First-principles data

At the HSE06 level, titanium on the lanthanum site in SrLaNiO4 (Cmcm) (on 1 of 4 sublattice sites) shows a density of electronic states g(E) within roughly 0.4 eV on either side of the Fermi level of 0.000 states/eV per atom, a total spin magnetic moment of the cell of 5 Bohr magnetons and a maximum site-projected spin moment of 1.674 Bohr magnetons.
According to LDA, CoAl3 (Cmcm) has a density of electronic states g(E) within roughly 0.4 eV on either side of the Fermi level of 0.318 states/eV per atom.